formula & functional & Y-P bond length to the leaving ligand in the reactant [Å] & sum of Wiberg-Mayer bond orders to the leaving ligand & relaxed force constant of the dissociating bond [N/m] & net charge on the dissociating ligand in the undissociated reactant from Bader analysis [e] & electronic dissociation energy to unrelaxed fragments [kJ/mol] \\
\hline
gas-phase reaction YCp3(PH3) → YCp3 + PH3 & PBE0-D3(BJ) & 2.865 & 0.45 & 54 & 0.02 & 70 \\